First-principles data

La5PtSe4 (I4/mmm) by r2SCAN+rVV10 → interband ε2 at 3 eV 3.5, interband ε2 at 5 eV 7.1
InYLa₂N (P4/mmm) by r2SCAN+rVV10 → interband ε2 at 3 eV 10, interband ε2 at 5 eV 7.6
Ti3CoN (Cmcm) by r2SCAN → interband ε2 at 3 eV 17, interband ε2 at 5 eV 8.7
GaAgCa₆ (I4/mmm) by r2SCAN → interband ε2 at 0.5 eV 69, interband ε2 at 0.75 eV 35, interband ε2 at 1 eV 22, interband ε2 at 1.25 eV 19, interband ε2 at 1.5 eV 11, interband ε2 at 2 eV 4.5
SrZrAs2 (R3m) by r2SCAN+rVV10 → interband ε2 at 3 eV 7.8, interband ε2 at 5 eV 9.9
Ca2PdIn (R3m) by r2SCAN+rVV10 → interband ε2 at 3 eV 6.8, interband ε2 at 5 eV 4.3
GaCuCa (C2/m) by r2SCAN → interband ε2 at 3 eV 9.0, interband ε2 at 5 eV 5.4
Ga₄IrSc (Cmcm) by r2SCAN → interband ε2 at 0.5 eV 49, interband ε2 at 0.75 eV 47, interband ε2 at 1 eV 37, interband ε2 at 1.25 eV 33, interband ε2 at 1.5 eV 31, interband ε2 at 2 eV 25
ZnCu₂La (R3m) by r2SCAN → interband ε2 at 3 eV 8.5, interband ε2 at 5 eV 8.1
scandium trialuminide (P6₃/mmc) by r2SCAN → interband ε2 at 0.5 eV 32, interband ε2 at 0.75 eV 50, interband ε2 at 1 eV 33, interband ε2 at 1.25 eV 30, interband ε2 at 1.5 eV 30, interband ε2 at 2 eV 28
Nd2Zn17 (R-3m) by r2SCAN → interband ε2 at 3 eV 22, interband ε2 at 5 eV 5.5
La₆As₃P₂Se (C2/m) by r2SCAN+rVV10 → interband ε2 at 3 eV 7.5, interband ε2 at 5 eV 7.8